At the CCSD(T)//ωB97X-D3(BJ) level, Cl atom loss from gaseous SF2Cl to form SF2 (remark: not checked against measurements) shows a bond dissociation energy at 0 K of 0.95 eV.

According to ωB97M-V//ωB97X-D3(BJ), gaseous Co(tmeda) (name: (tetramethylethylenediamine)cobalt) (remark: a ground state's spin is unsure) has a 2S+1 (ground state) of 4.

According to PBE0-D3(BJ)//ωB97X-D3(BJ), gaseous SiF2(NEt2) (name: (diethylamido)difluorosilicon) (remark: not checked against measurements) has a vertical IP of 8.02 eV, an adiabatic ionization energy of 7.01 eV, a vertical electron affinity (VEA) of 0.74 eV, an adiabatic electron affinity (AEA) of 1.66 eV and a vertical detachment energy (VDE) of the anion of 2.54 eV.

According to HSE06 on r²SCAN geometries, an O atom (bonded to 1 In, 1 Ga and 1 Zn; 2.99 Å from the defect) at an O vacancy (charge 0; the missing O was bonded to 2 In, 1 Ga and 1 Zn; nearest metals Ga at 1.7 Å, Zn at 1.7 Å, In at 2.5 Å, In at 3.0 Å and Ga at 3.5 Å) in amorphous InGaZnO_x (In/Ga/Zn molar ratio 5/1/3) (remark: such values missed their lab check; a learned potential made the glass) has a NQCC C_Q for ¹⁷O of 5.02 MHz.